A silicon vacancy defect (VSi) in 4H-CSi (4H polytype, charge -3, spin 1/2, on the quasi-cubic site of Si, about Cs symmetry, nucleus: C with 3 Si at 1.83 to 1.84 Å, with the most spin) was studied in r2SCAN on HSE06 geometries (remark: in a test radical the isotropic part was over 25% off the all-electron value), where its isotropic ¹³C hyperfine coupling constant equals 152 MHz and its anisotropic ¹³C HFC A_aniso (A∥ = A_iso + 2A_aniso) equals 57.4 MHz.